HSE06 run on Ag₂Zn in I4/mmm, #139, (100) in-plane biaxial strain of +2.4% (remark: doubtful) finished: elastic strain energy = 2.912 meV atom⁻¹
PBEsol run on In5P2As2Sb in Cm, +1.6% uniaxial strain along [100] finished: elastic strain energy = 1.905 meV atom⁻¹, uniaxial stress (+ tensile, − compressive) = 1.358 GPa
rigid-ion Morse (force field) run on CaMnSi₂O₆ in R-3, #148, -3% [11-20] uniaxial strain, lateral dimensions fixed finished: elastic strain energy = 7.686 meV atom⁻¹, uniaxial stress (+ tensile, − compressive) = -6.820 GPa
r2SCAN run on Sc3AlN4 in Pm-3m, -2.25% uniaxial strain along [001] finished: elastic strain energy = 6.949 meV atom⁻¹, uniaxial stress (+ tensile, − compressive) = -9.211 GPa
MACE-MPA-0 (machine-learned potential) run on In₂CuGa₃O₆ in C2/m, #12, (001) in-plane biaxial strain of +1.5% finished: elastic strain energy = 4.924 meV atom⁻¹, direction-averaged in-plane stress σip (positive for tension) = 3.991 GPa
SOGGA run on TeO₂ (tellurium dioxide) in Fdd2, #43, under uniaxial strain of +2% in the [010] direction (remark: doubtful: it relaxed to a cell whose proportions differ from the given one's by over 8%) finished: elastic strain energy = 1.920 meV atom⁻¹, uniaxial stress (+ tensile, − compressive) = 2.096 GPa
SevenNet-0 (machine-learned potential) run on SrAg₂Ga in R-3m, #166, under uniaxial strain of +1.6% in the [1-100] direction finished: elastic strain energy = 0.986 meV atom⁻¹, uniaxial stress (+ tensile, − compressive) = 0.775 GPa
r2SCAN run on Ba₂HfZrO₆ in Fm-3m, #225, (001) in-plane biaxial strain of -3% finished: elastic strain energy = 34.99 meV atom⁻¹, direction-averaged in-plane stress σip (positive for tension) = -13.33 GPa
PET-MAD-S 1.6+D3(BJ) (machine-learned potential) run on zinc-blende GaSb in F-43m, +2.4% biaxial strain in the (111) plane, other dimensions held finished: elastic strain energy = 12.42 meV atom⁻¹, direction-averaged in-plane stress σip (positive for tension) = 2.734 GPa
PET-OMAD-S (machine-learned potential) run on IrO2 in P42/mnm, -1.2% biaxial strain in the (110) plane finished: elastic strain energy = 6.916 meV atom⁻¹, direction-averaged in-plane stress σip (positive for tension) = -9.001 GPa
LDA run on GaAlP₂ in P3m1, #156, under uniaxial strain of +2% in the [11-20] direction finished: elastic strain energy = 3.199 meV atom⁻¹, uniaxial stress (+ tensile, − compressive) = 2.576 GPa
PET-OMat-S (machine-learned potential) run on VSb₂ (vanadium diantimonide) in I4/mcm, #140, (110) in-plane biaxial strain of -2% finished: elastic strain energy = 10.02 meV atom⁻¹, direction-averaged in-plane stress σip (positive for tension) = -4.260 GPa
MACE-MPA-0+D3(BJ) (machine-learned potential) run on AlIn₃P₂AsSb in P1, #1, under uniaxial strain of -1% in the [010] direction finished: elastic strain energy = 0.360 meV atom⁻¹, uniaxial stress (+ tensile, − compressive) = -0.427 GPa
HSE06 run on tetragonal manganese mononitride, under uniaxial strain of +3% in the [110] direction (remark: doubtful) finished: elastic strain energy = 5.528 meV atom⁻¹
PET-OMat-S (machine-learned potential) run on Na₄H₂O₂BrCl in Pm, #6, under uniaxial strain of -3% in the [010] direction finished: elastic strain energy = 2.841 meV atom⁻¹, uniaxial stress (+ tensile, − compressive) = -1.859 GPa
PET-OMAD-S (machine-learned potential) run on Sc₄AsSb₂Bi in P2/m, #10, -3.6% biaxial strain in (001), no Poisson relaxation finished: elastic strain energy = 32.35 meV atom⁻¹, direction-averaged in-plane stress σip (positive for tension) = -6.521 GPa
PET-OMat-S+D3(BJ) (machine-learned potential) run on Ba2SeH2 in I4/mmm, -1% biaxial strain in the (100) plane finished: elastic strain energy = 1.200 meV atom⁻¹, direction-averaged in-plane stress σip (positive for tension) = -0.823 GPa
PET-OMAD-S (machine-learned potential) run on LiO (lithium peroxide) in P-62m, #189, +3% [1-100] uniaxial strain, lateral dimensions fixed finished: elastic strain energy = 3.422 meV atom⁻¹, uniaxial stress (+ tensile, − compressive) = 4.411 GPa
LDA run on Ga₃AlAs₂Sb₂ in R3m, #160, under uniaxial strain of +1% in the [1-100] direction finished: elastic strain energy = 0.578 meV atom⁻¹, uniaxial stress (+ tensile, − compressive) = 0.787 GPa
r2SCAN run on InAl₂N₃ in P3m1, #156, under uniaxial strain of +1% in the [0001] direction finished: elastic strain energy = 1.325 meV atom⁻¹, uniaxial stress (+ tensile, − compressive) = 3.705 GPa
PET-OMat-S (machine-learned potential) run on Ti2Sn in P63/mmc, -3% biaxial strain in the (0001) plane finished: elastic strain energy = 33.34 meV atom⁻¹, direction-averaged in-plane stress σip (positive for tension) = -10.26 GPa
PET-OMAD-S (machine-learned potential) run on fcc copper, under uniaxial strain of -2% in the [001] direction finished: elastic strain energy = 0.935 meV atom⁻¹, uniaxial stress (+ tensile, − compressive) = -1.244 GPa
r²SCAN+D3(BJ)-ATM run on ZrSe₅ in Cmcm, #63, -2.4% [001] uniaxial strain, lateral dimensions fixed finished: elastic strain energy = 3.899 meV atom⁻¹, uniaxial stress (+ tensile, − compressive) = -2.030 GPa
PBEsol run on Al₄PAs₂Sb in I-42m, #121, under uniaxial strain of +3% in the [100] direction finished: elastic strain energy = 4.682 meV atom⁻¹, uniaxial stress (+ tensile, − compressive) = 2.204 GPa
MACE-MPA-0 (machine-learned potential) run on chalcopyrite cadmium tin phosphide in I-42d, #122, sheared by +4.5% between the [110] and [001] axes finished: elastic strain energy = 4.552 meV atom⁻¹, shear stress τ = 1.236 GPa
r2SCAN run on Ca₂SnSe₂S in Imm2, #44, +2.25% biaxial strain in (001), no Poisson relaxation finished: elastic strain energy = 10.08 meV atom⁻¹, direction-averaged in-plane stress σip (positive for tension) = 2.637 GPa
PET-MAD-S 1.6 (machine-learned potential) run on BC8 silicon, (111) in-plane biaxial strain of -0.5% finished: elastic strain energy = 0.505 meV atom⁻¹, direction-averaged in-plane stress σip (positive for tension) = -0.917 GPa
PET-MAD-S 1.6 (machine-learned potential) run on TiSiO₄ (titanium orthosilicate) in Cmmm, #65, sheared by +3% between the [010] and [001] axes finished: elastic strain energy = 3.327 meV atom⁻¹, shear stress τ = 3.933 GPa
HSE06 run on Au₂AgIn₂Sn in P-4m2, #115, (001) in-plane biaxial strain of -2.25% (remark: doubtful) finished: elastic strain energy = 5.436 meV atom⁻¹
MACE-MPA-0 (machine-learned potential) run on In₃AlPAs₃ in R3m, #160, +3% [1-100] uniaxial strain, lateral dimensions fixed finished: elastic strain energy = 7.215 meV atom⁻¹, uniaxial stress (+ tensile, − compressive) = 2.767 GPa
r²SCAN+D3(BJ) run on TiSn₃S₃Se₅ in P3m1, #156, under uniaxial strain of +1.6% in the [1-100] direction finished: elastic strain energy = 2.104 meV atom⁻¹, uniaxial stress (+ tensile, − compressive) = 1.746 GPa
r2SCAN run on α-cristobalite silica, (001) in-plane biaxial strain of +0.5% finished: elastic strain energy = -0.094 meV atom⁻¹, direction-averaged in-plane stress σip (positive for tension) = 0.288 GPa